First-principles data

- ordered NaCuSe₀.₇₅S₀.₂₅ (P6₃/mmc): r²SCAN calculated density 4.40 g cm⁻³, formation energy ΔEcp relative to the most competing phases 26 meV atom⁻¹, E_coh 3.28 eV/atom
- BaRbSb (F4̄3m): r²SCAN+rVV10 average volume per atom 48.4 Å³/atom